{"formula": "wurtzite-stannite copper cadmium germanium sulfide", "sg": "No. 31", "xc": "r2SCAN meta-GGA", "max. principal κ_L (300 K, BTE, r2SCAN) [W/m·K]": 4.86}
{"formula": "Mg4Bi2O9", "sg": "No. 165", "xc": "r2SCAN meta-GGA", "rigidity modulus [GPa]": 77, "modulus of elasticity in tension [GPa]": 195}
{"formula": "Ca2Si (dicalcium silicide)", "sg": "No. 225", "observed": "Ca2Si (Pnma): band gap = 0.9 eV (298 K)", "xc": "HSE06 hybrid DFT", "calculated VBM–CBM gap [eV]": 1.02}
{"formula": "Os4Re4Ge13", "sg": "No. 15", "xc": "r2SCAN meta-GGA", "E_f [eV per atom]": 0.04}